{"compound": "YB₄ (yttrium tetraboride)", "space_group": "P4/mbm, tetragonal", "system": "(100) slab, d_slab = 7.1 Å", "method": "PBE", "specific surface energy [J/m²]": 2.41}
{"compound": "Zr₂As₃Se", "space_group": "P4mm, tetragonal", "method": "r2SCAN", "unit cell dimension a [Å]": 3.810, "lattice parameter c [Å]": 8.078}
{"compound": "Ge₂N₂O", "space_group": "Cmc2₁, orthorhombic", "method": "LDA", "calculated Eg^dir [eV]": 2.739}
{"compound": "CuPt-ordered Ga₂PAs", "method": "PBE0@PBE", "calculated largest energy gap near the Fermi level [eV]": 2.134, "calculated energy gap between occupied and unoccupied states [eV]": 2.134, "lab value": "GaP0.5As0.5 (alloy, F-43m): band gap 2.05 eV"}
{"compound": "TiV₃Co₄Si₄", "space_group": "Pm, monoclinic", "method": "PBEsol", "atomic volume [A^3/atom]": 11.9}
{"compound": "InGaSe₂", "space_group": "P6̄m2, hexagonal", "system": "Pb_Ga center, 1/8 substitution", "method": "PBE+D3(BJ)", "remark": "doubtful: the moment doesn't fit the electron count, so bands are partly filled on this k-mesh", "calculated energy gap between occupied and unoccupied states [eV]": 0.000}
{"compound": "zincblende gallium(III) nitride(110) surface", "space_group": "F4̄3m, cubic", "system": "d_slab = 8.0 Å", "method": "PBEsol", "remark": "doubtful: it includes the strain energy of another functional's geometry", "specific surface energy [J/m²]": 2.02}
{"compound": "K₃NaAg₈S₆", "space_group": "Cm, monoclinic", "method": "PBEsol", "ΔHf [eV/atom]": -0.47}